DFT results

When an In atom (bonded to 5 O at 2.08 to 2.22 Å) in low-density amorphous InGaZnO$_4$ (4.75 g/cm³) (quenched, defect-free, sample ID 4) is calculated with r²SCAN with semicore states (remark: such values missed their lab check, which had only other elements; a learned potential made the glass), the ¹¹⁵In C_Q is -291 MHz.